Calculated properties

Crystal, Space group, System, Theory, Remark, Result
ScGeSbTe₄, "R3m, rhombohedral", "neutral vacant Te site (next to 3 Sb and 3 Sc), 28-atom supercell", r2SCAN+rVV10, doubtful, density of states within about 0.4 eV of the Fermi level 0.239 states/eV per atom
Fe₃Co, "R-3m, rhombohedral", "Co-site Ni, 20% Ni doping", DFT-LDA, -, density of states within about 0.4 eV of the Fermi level 0.950 states/eV per atom; spin polarisation near the Fermi level -13.82 %; net spin moment of the cell 43.18 μB; largest spin moment on one atom 2.379 μB
PtPdSi₂, "P2₁/m, monoclinic", "neutral vacant Pd site, 32-atom supercell", GGA-PBEsol, -, density of states within about 0.4 eV of the Fermi level 0.257 states/eV per atom
Ru₂Ir₅Co₅, "P3m1, trigonal", -, GGA-PBEsol, doubtful, density of states within about 0.4 eV of the Fermi level 1.179 states/eV per atom
YPtGe, "F-43m, cubic", -, r²SCAN, -, density of states within about 0.4 eV of the Fermi level 0.878 states/eV per atom
cubic Laves phase CaAl₂, -, "neutral interstitial N atom, 24-atom supercell", PBE+D3(BJ), -, density of states within about 0.4 eV of the Fermi level 0.450 states/eV per atom
Hf5Ga3, P63/mcm, -, rev-vdW-DF2, "doubtful: the average over energy may be far from the value at the Fermi level itself, and can even change the other way", density of states within about 0.4 eV of the Fermi level 0.715 states/eV per atom
W₂C, "P-31m, trigonal", "neutral C self-interstitial, 27-atom supercell", r²SCAN, -, density of states within about 0.4 eV of the Fermi level 0.541 states/eV per atom
3R-CaSi₂, -, "Si-site Ga, substitution level 1/32", LAK, -, density of states within about 0.4 eV of the Fermi level 0.101 states/eV per atom
PtPdNi2, Pmmm, "neutral H interstitial, 32-atom cell", GGA-PBE, -, density of states within about 0.4 eV of the Fermi level 1.424 states/eV per atom; spin polarisation near the Fermi level -50.27 %; net spin moment of the cell 16.65 μB; largest spin moment on one atom 0.791 μB
C15 ZrFe₂, "Fd-3m, cubic", "neutral antisite Zr on the Fe sublattice, 24-atom supercell", GGA-PBEsol, -, density of states within about 0.4 eV of the Fermi level 1.021 states/eV per atom; spin polarisation near the Fermi level -11.66 %; net spin moment of the cell 18.97 μB; largest spin moment on one atom 1.592 μB
Al4HfZrC5, R3m, -, r²SCAN, -, density of states within about 0.4 eV of the Fermi level 0.138 states/eV per atom
CuO, "F-43m, cubic", "O-site N, 25% N doping", BLYP, -, density of states within about 0.4 eV of the Fermi level 0.808 states/eV per atom
Ru₂Co₃AgAl₆, "P-3m1, trigonal", "Al-site Cd (next to 3 Ag, 6 Al, 4 Co and 1 Ru), 5.56% Cd doping", WC, -, density of states within about 0.4 eV of the Fermi level 0.554 states/eV per atom; spin polarisation near the Fermi level -1.23 %; net spin moment of the cell 0.761 μB; largest spin moment on one atom 0.136 μB
ordered Ge₀.₅Si₂Sn₀.₅C₂, "Cm, monoclinic", "neutral vacant C site (site 2 of 4), 30-atom supercell", GGA-PBEsol, -, density of states within about 0.4 eV of the Fermi level 0.264 states/eV per atom
NiSc, "P4/mmm, tetragonal", biaxially strained by +3% in the (001) plane, WC, -, density of states within about 0.4 eV of the Fermi level 0.717 states/eV per atom